DFT results

According to r2SCAN+U, cubic Sr6UO8 (Fm-3m, No. 225) has a bulk modulus of 85 GPa.
At the DFT-r2SCAN level, tetragonal LaYCu (I4mm, No. 107) shows a bulk modulus of 46 GPa.
At the DFT-r2SCAN level, Cu4FeSe4 (I-42m) shows a bulk modulus of 70 GPa.
According to DFT-r2SCAN, trigonal YGa2Ge2 (P-3m1, No. 164) has a bulk modulus of 73 GPa.
According to r2SCAN+rVV10, C32H20Co2N2O8 (C2/m) has a bulk modulus of 20 GPa.
According to DFT-r2SCAN, monoclinic Sc4SiPSe2 (P2/m, No. 10) has a bulk modulus of 88 GPa.
At the DFT-r2SCAN level, monoclinic La2PdSi2 (C2/m, No. 12) shows a bulk modulus of 73 GPa.
At the DFT-r2SCAN level, trigonal Sc2HfIr2 (P-3m1, No. 164) shows a bulk modulus of 144 GPa.
At the r2SCAN+rVV10 level, C20H22CdN8O6 (P-1) shows a bulk modulus of 14 GPa.
At the DFT-r2SCAN level, monoclinic Er5(BO3)2F9 (C2/c, No. 15) shows a bulk modulus of 137 GPa.
According to DFT-r2SCAN, tetragonal BaMg9Zn2 (I41/amd, No. 141) has a bulk modulus of 38 GPa.
At the DFT-r2SCAN level, hexagonal LaScNiP2 (P63mc, No. 186) shows a bulk modulus of 111 GPa.
At the r2SCAN+U level, SrMn(CO3)2 (R-3) shows a bulk modulus of 86 GPa.
At the DFT-r2SCAN level, tetragonal TaRh3Ga2 (P4/mmm, No. 123) shows a bulk modulus of 233 GPa.
According to DFT-r2SCAN, Hf2MnAl3 (P63/mmc) has a bulk modulus of 121 GPa.
According to DFT-r2SCAN, hexagonal La10Sn3As3 (P-62m, No. 189) has a bulk modulus of 55 GPa.